Calculated properties

r2SCAN+rVV10 predicts that the reaction O-H* + (O)2Zr(NEtMe)2* → (O)3Zr(NEtMe)* + HNEtMe (later ligand exchange; following O-H* + Zr(NEtMe)4 → O-Zr(NEtMe)3* + HNEtMe and then O-H* + O-Zr(NEtMe)3* → (O)2Zr(NEtMe)2* + HNEtMe; the grafted Zr is bonded to four O of the surface) on hydroxylated m-ZrO2(-111) surface with 4.5 nm⁻² of bridging OH (1.33 nm² cell) (remark: may be largely strain) has a length of the newly formed Zr–O bond in the product of 2.01 angstrom. r2SCAN+rVV10 predicts that the reaction O-H* + ZrCp(NMe2)3 → O-Zr(C5H5)(NMe2)2* + HNMe2 (first ligand exchange) on hydroxylated bixbyite In2O3(111), with 3.4 bridging OH per nm² (1.78 nm² cell) has a Zr-O bond length of the newly formed bond in the product of 2.01 angstrom.